First-principles data

NaMn<sub>2</sub>InTe<sub>4</sub> (sodium manganese indium telluride) (space group I-42m) (+1.5% strain applied along the [110] axis) was studied in PBE (remark: doubtful), where its hole effective mass (harmonic mean over directions) equals 1.382 m_e.

Sc<sub>2</sub>PbSnO<sub>6</sub> (scandium lead tin oxide) (space group R-3) was studied in LAK, where its hole effective mass (harmonic mean over directions) equals 5.715 m_e.

Within PBEsol, Mg3Cd2Zn3S8 (space group Cmm2) is found to have a hole effective mass (harmonic mean over directions) of 0.493 m_e.

GeSi<sub>3</sub>O<sub>8</sub> (space group C2) (pressure: 9 GPa) was studied in PBEsol, where its hole effective mass (harmonic mean over directions) equals 1.691 m_e.